Calculated properties

- NbIr, (001) film, about 10 Å thick, with V for the outermost Nb: rMS-RPBEl work function Φ 4.2 eV